When inverse spinel magnesium indium oxide (space group P4_122, tetragonal) is calculated with r2SCAN meta-GGA, the ε(0) is 10.
When alpha-lanthanum metaborate is calculated with HSE06 hybrid DFT, the ε(0) is 9.
When pyrophanite (manganese titanate) is calculated with r²SCAN+U, with HSE06's ε∞, the ε(0) is 21. Experiment gives MnTiO3 (R-3) a static permittivity of 20.4 (ceramic, microwave frequency).
When SnGe2O6 (space group C2/c, monoclinic) is calculated with r2SCAN meta-GGA, the ε(0) is 8.